YRhPdZn [F-43m], (110) surface, 6.8 Å film; HSE06 (remark: doubtful); electronic density of states near the Fermi level (within about 0.2 eV): 0.393 states/eV per atom
(10-10)-oriented In3CuIr2Mg3 surface [No. 189], slab thickness = 6.6 Å; TM; electronic density of states near the Fermi level (within about 0.2 eV): 0.450 states/eV per atom
(001)-oriented MoNb2 surface [No. 139], slab thickness = 9.7 Å; WC; electronic density of states near the Fermi level (within about 0.2 eV): 1.207 states/eV per atom
(001)-oriented Au2PdMg8 surface [No. 71], slab thickness = 18.7 Å; PBEsol; electronic density of states near the Fermi level (within about 0.2 eV): 0.396 states/eV per atom
(110)-oriented Sn4Sr surface [No. 63], slab thickness = 4.6 Å; PBEsol; electronic density of states near the Fermi level (within about 0.2 eV): 0.313 states/eV per atom
Ni5Pt4, (100)-oriented film, t_film ≈ 8 Å, surface ∥ parent {110}_cubic, outermost Ni → Fe; PBEsol; electronic density of states near the Fermi level (within about 0.2 eV): 1.139 states/eV per atom; spin polarization near the Fermi level: -45.04 %; max. atomic spin moment ms: 3.083 μ_B
(110)-oriented Ga4Co5Cr surface [No. 123], slab thickness = 8.0 Å; HSE06; electronic density of states near the Fermi level (within about 0.2 eV): 0.218 states/eV per atom; spin polarization near the Fermi level: 15.20 %; max. atomic spin moment ms: 2.891 μ_B
RuBa2NaO6 [No. 225]; PBEsol; electronic density of states near the Fermi level (within about 0.2 eV): 0.538 states/eV per atom; spin polarization near the Fermi level: 25.42 %; shear modulus (VRH average): 48.04 GPa; E_VRH: 123.0 GPa; C11: 174.4 GPa; C12: 52.54 GPa
(101)-oriented NiMo2 surface [No. 140], slab thickness = 5.5 Å; LDA; electronic density of states near the Fermi level (within about 0.2 eV): 1.110 states/eV per atom
Fe2Co [P-3m1], (10-10) surface, 10.3 Å film; PBEsol; electronic density of states near the Fermi level (within about 0.2 eV): 0.682 states/eV per atom; spin polarization near the Fermi level: -38.17 %; max. atomic spin moment ms: 2.865 μ_B
(110)-oriented Ni2PdCo surface [No. 123], slab thickness = 3.6 Å; vdW-DF2; electronic density of states near the Fermi level (within about 0.2 eV): 1.412 states/eV per atom; max. atomic spin moment ms: 1.876 μ_B
AgFeO2 [C2/c], (001) surface, 9.9 Å film; r2SCAN; electronic density of states near the Fermi level (within about 0.2 eV): 0.415 states/eV per atom; spin polarization near the Fermi level: -11.20 %; max. atomic spin moment ms: 3.973 μ_B